Computed values

With DFT-r2SCAN, we obtain for interstitial O near the Al<sub>2</sub>O<sub>3</sub>/Al<sub>0.25</sub>Ga<sub>0.75</sub>N(0001) interface (0.9 Å into the amorphous Al2O3 from interface 1, the Ga face, (0001), of Al0.25Ga0.75N against Al2O3, bonded to 3 Al at charge +1, bonded to 3 Al at charge -2) (remark: one site in one model; a metastable level in HSE06; the defect moves or rebonds away from this site; the same calculation in HSE06 missed its lab check) a thermodynamic charge transition level ε(0/-1) referenced to the Al<sub>0.25</sub>Ga<sub>0.75</sub>N valence band maximum of 1.18 eV. Calculations on V_N near the interfaces of SiO<sub>2</sub> on polar-terminated Al<sub>0.25</sub>Ga<sub>0.75</sub>N (3.2 Å deep in Al<sub>0.25</sub>Ga<sub>0.75</sub>N from interface 2, the N-polar (000-1) face of Al<sub>0.25</sub>Ga<sub>0.75</sub>N in contact with SiO<sub>2</sub>, coordinated by 2 Al and 2 Ga) with DFT-HSE06 (remark: one site in one model; includes a wider rearrangement of the stack; not converged with the cell's size; this method missed its lab check) yield a thermodynamic charge transition level ε(+2/+1) referenced to the Al<sub>0.25</sub>Ga<sub>0.75</sub>N valence band maximum of 1.34 eV, a trap depth below the Al<sub>0.25</sub>Ga<sub>0.75</sub>N conduction band edge, +2/+1 transition of 2.38 eV, an ε(+2/+1) − E<sub>VBM</sub>, a-SiO<sub>2</sub> of 2.26 eV, an E<sub>C</sub> − E<sub>t</sub> (+2/+1, a-SiO<sub>2</sub>) of 5.22 eV, a thermodynamic charge transition level ε(+1/0) referenced to the Al<sub>0.25</sub>Ga<sub>0.75</sub>N valence band maximum of 3.62 eV and a trap depth below the Al<sub>0.25</sub>Ga<sub>0.75</sub>N conduction band edge, +1/0 transition of 0.10 eV.